Computed values

La-Mo co-doped m-HfO<sub>2</sub> (P21/c), 12.5 cat% La and 6.25 cat% Mo, σ = 0, single SQS configuration, Hf<sub>26</sub>La<sub>4</sub>Mo<sub>2</sub>O<sub>64</sub> | r2SCAN+rVV10 (remark: the monoclinic phase is strongly distorted) | mean q<sub>B</sub>(La): 2.16 e | mean q<sub>B</sub>(Hf): 2.72 e | mean q<sub>B</sub>(Mo): 2.89 e | mean q<sub>B</sub>(O): -1.33 e
polar orthorhombic (Pca21) Hf0.5Zr0.5O2 with La on 18.8% of the cation sites and compensating vacancies on 4.69% of the O sites, stress-free, one quasi-random Hf13Zr13La6O61 cell | r2SCAN+rVV10 (remark: the polar phase is strongly distorted) | mean q<sub>B</sub>(La): 2.15 e | mean q<sub>B</sub>(Hf): 2.72 e | mean q<sub>B</sub>(Zr): 2.66 e | mean q<sub>B</sub>(O): -1.36 e
polar Pca2₁ phase of Hf<sub>0.5</sub>Zr<sub>0.5</sub>O<sub>2</sub> with 6.25 cat.% La and compensating vacancies on 1.56% of O sites, (001) growth plane, 0% biaxial strain, disorder represented by a single quasi-random Hf<sub>15</sub>Zr<sub>15</sub>La<sub>2</sub>O<sub>63</sub> supercell | r2SCAN+rVV10 | mean q<sub>B</sub>(La): 2.14 e | mean q<sub>B</sub>(Hf): 2.73 e | mean q<sub>B</sub>(Zr): 2.68 e | mean q<sub>B</sub>(O): -1.36 e
tetragonal HfO<sub>2</sub> in P42/nmc with La at 6.25% and Ce at 3.12% of the cation sites and O vacancies at 1.56% of the O sites for charge neutrality, σ = 0, single SQS configuration, Hf<sub>29</sub>La<sub>2</sub>CeO<sub>63</sub> | r2SCAN+rVV10 (remark: the tetragonal cell is distorted, and is tetragonal only on average) | mean q<sub>B</sub>(La): 2.15 e | mean q<sub>B</sub>(Hf): 2.73 e | mean q<sub>B</sub>(Ce): 2.42 e | mean q<sub>B</sub>(O): -1.36 e
polar orthorhombic (Pca21) ZrO2 with La on 6.25% of the cation sites, Ce on 3.12% of the cation sites and compensating vacancies on 1.56% of the O sites, stress-free, one quasi-random Zr29La2CeO63 cell | r2SCAN+rVV10 | mean q<sub>B</sub>(La): 2.14 e | mean q<sub>B</sub>(Zr): 2.68 e | mean q<sub>B</sub>(Ce): 2.42 e | mean q<sub>B</sub>(O): -1.34 e
antipolar Pbca phase of ZrO<sub>2</sub> with 12.5% of the cations replaced by La, another 6.25% by Si and 3.12% of the O atoms removed for charge compensation, σ = 0, single SQS configuration, Zr<sub>26</sub>La<sub>4</sub>Si<sub>2</sub>O<sub>62</sub> | r2SCAN+rVV10 | mean q<sub>B</sub>(La): 2.16 e | mean q<sub>B</sub>(Zr): 2.67 e | mean q<sub>B</sub>(Si): 3.30 e | mean q<sub>B</sub>(O): -1.37 e
antipolar Pbca phase of HfO<sub>2</sub> with 3.12% of the cations replaced by La, another 3.12% by Gd and 1.56% of the O atoms removed for charge compensation, σ = 0, single SQS configuration, Hf<sub>30</sub>LaGdO<sub>63</sub> | r2SCAN+rVV10 | mean q<sub>B</sub>(La): 2.12 e | mean q<sub>B</sub>(Hf): 2.73 e | mean q<sub>B</sub>(Gd): 2.21 e | mean q<sub>B</sub>(O): -1.37 e
polar orthorhombic (Pca21) HfO<sub>2</sub> with La on 3.12% of the cation sites and Ta on 3.12% of the cation sites, σ = 0, single SQS configuration, Hf<sub>30</sub>LaTaO<sub>64</sub> | r2SCAN+rVV10 | mean q<sub>B</sub>(La): 2.15 e | mean q<sub>B</sub>(Hf): 2.73 e | mean q<sub>B</sub>(Ta): 3.04 e | mean q<sub>B</sub>(O): -1.36 e
tetragonal (P42/nmc) ZrO<sub>2</sub>:La with La at a cation-site fraction of 6.25% and compensating V_O at an O-site fraction of 1.56%, polar-phase (111) in-plane lattice, ε<sub>∥</sub> = -3%, this phase in its lowest-energy epitaxial orientation, single quasirandom Zr<sub>30</sub>La<sub>2</sub>O<sub>63</sub> supercell | r2SCAN+rVV10 (remark: the tetragonal cell is distorted, and is tetragonal only on average) | mean q<sub>B</sub>(La): 2.16 e | mean q<sub>B</sub>(Zr): 2.68 e | mean q<sub>B</sub>(O): -1.34 e
La-doped t-ZrO<sub>2</sub> (P42/nmc, 12.5% cation substitution, 3.12% of O sites vacant for charge compensation, dopants filling successive cation planes normal to the polar-phase c axis), unstrained Zr<sub>28</sub>La<sub>4</sub>O<sub>62</sub> supercell | r2SCAN+rVV10 (remark: the tetragonal cell is distorted, and is tetragonal only on average) | mean q<sub>B</sub>(La): 2.16 e | mean q<sub>B</sub>(Zr): 2.69 e | mean q<sub>B</sub>(O): -1.35 e
polar Pca2₁ Hf<sub>0.5</sub>Zr<sub>0.5</sub>O<sub>2</sub> with cation-site La and anion-site F fractions of 12.5% and 6.25% respectively, σ = 0, single SQS configuration, Hf<sub>14</sub>Zr<sub>14</sub>La<sub>4</sub>O<sub>60</sub>F<sub>4</sub> | r2SCAN+rVV10 | mean q<sub>B</sub>(La): 2.17 e | mean q<sub>B</sub>(Hf): 2.73 e | mean q<sub>B</sub>(Zr): 2.69 e | mean q<sub>B</sub>(O): -1.35 e | mean q<sub>B</sub>(F): -0.81 e
tetragonal Hf<sub>0.5</sub>Zr<sub>0.5</sub>O<sub>2</sub> in P42/nmc with La at 6.25% of the cation sites, compensating O vacancies at 1.56% and non-compensating O vacancies at 1.56% of the O sites, σ = 0, single SQS configuration, Hf<sub>15</sub>Zr<sub>15</sub>La<sub>2</sub>O<sub>62</sub> | r2SCAN+rVV10 (remark: the tetragonal cell is distorted, and is tetragonal only on average) | mean q<sub>B</sub>(La): 2.15 e | mean q<sub>B</sub>(Hf): 2.72 e | mean q<sub>B</sub>(Zr): 2.62 e | mean q<sub>B</sub>(O): -1.36 e
orthorhombic Pca2_1 Hf<sub>0.5</sub>Zr<sub>0.5</sub>O<sub>2</sub> with La and Sc on 3.12% and 3.12% of the cation sites and compensating V_O on 1.56% of the O sites, σ = 0, single SQS configuration, Hf<sub>15</sub>Zr<sub>15</sub>LaScO<sub>63</sub> | r2SCAN+rVV10 | mean q<sub>B</sub>(La): 2.12 e | mean q<sub>B</sub>(Hf): 2.73 e | mean q<sub>B</sub>(Zr): 2.69 e | mean q<sub>B</sub>(Sc): 2.14 e | mean q<sub>B</sub>(O): -1.36 e
polar orthorhombic (Pca21) ZrO<sub>2</sub> with La on 6.25% of the cation sites and Ta on 6.25% of the cation sites, (001) growth plane, +2% biaxial strain, disorder represented by a single quasi-random Zr<sub>28</sub>La<sub>2</sub>Ta<sub>2</sub>O<sub>64</sub> supercell | r2SCAN+rVV10 | mean q<sub>B</sub>(La): 2.16 e | mean q<sub>B</sub>(Zr): 2.69 e | mean q<sub>B</sub>(Ta): 3.02 e | mean q<sub>B</sub>(O): -1.34 e
polar Pca2₁ phase of HfO<sub>2</sub> with 18.8 cat.% La and compensating vacancies on 4.69% of O sites, σ = 0, single SQS configuration, Hf<sub>26</sub>La<sub>6</sub>O<sub>61</sub> | r2SCAN+rVV10 (remark: the polar phase is strongly distorted) | mean q<sub>B</sub>(La): 2.14 e | mean q<sub>B</sub>(Hf): 2.71 e | mean q<sub>B</sub>(O): -1.37 e
antipolar orthorhombic (Pbca) HfO2 with La on 6.25% of the cation sites and compensating vacancies on 1.56% of the O sites, with the dopants filling adjacent cation planes in turn, normal to the polar phase's c axis, unstrained Hf<sub>30</sub>La<sub>2</sub>O<sub>63</sub> supercell | r2SCAN+rVV10 | mean q<sub>B</sub>(La): 2.11 e | mean q<sub>B</sub>(Hf): 2.73 e | mean q<sub>B</sub>(O): -1.36 e